RPBE ΔSCF on r2SCAN+rVV10 geometries run on (0001) surface of ruthenium with every fcc hollow occupied by one hydrogen atom, surface Ru atom (bonded to 3 H and 9 Ru, and to Si of the adsorbate; 0.3 Å above the adsorbate-free surface's top heavy atom) beside reacted SiI4 (split into I3Si (on Ru) and I (on Ru)), coverage 0.99 per nm² (remark: its lab check passed, but had no case like this; other products may be lower) finished: binding energy of the Ru 3d5/2 photoemission line (zero at the Fermi level, calibrated using one measured line) = 279.89 eV, Ru 3d5/2 binding energy shift relative to the substrate peak = -0.10 eV